First-principles data

| Crystal | Space group | Case | Functional | Remark | Phonon thermal conductivity at 300 K with mean free paths limited to 20 nm by boundary scattering [W/m-K] | Phonon thermal conductivity at 300 K with mean free paths limited to 100 nm by boundary scattering [W/m-K] | Phonon thermal conductivity at 300 K with mean free paths limited to 1000 nm by boundary scattering [W/m-K] |
|---|---|---|---|---|---|---|---|
| 4H-silicon carbide | - | La-for-C substitution (La_C), La_C(h) in 4H, charge state +2, 1 unpaired e⁻, off-center relaxation, phonon scattering by free carriers omitted, N = 1×10^20 cm^-3, orientationally averaged | HSE06 (partly with r2SCAN force constants) + T-matrix and Boltzmann transport | the same calculation in r2SCAN missed its lab check on dopants that give free carriers; the defect's scattering is probably a little low; leaves out scattering by the defect's spin or reorientation; from a small supercell, whose images affect the defect strongly | 21.6 | 40.7 | 60.8 |
| rhombohedral ZnInGaO₄ (indium gallium zinc oxide) | R3m, No. 160 | Mn-for-Zn substitution (Mn_Zn), orientationally averaged, ordered configuration, 1×10²⁰ cm⁻³ defects in the +1 charge state with 4 unpaired electrons each, without scattering by free carriers | HSE06 (partly with r2SCAN force constants) + T-matrix and Boltzmann transport | the same calculation in r2SCAN missed its lab check on dopants that give free carriers; the defect's scattering is probably a little low; leaves out scattering by the defect's spin or reorientation; the real, disordered material conducts heat much less well | 5.37 | 9.43 | 15.8 |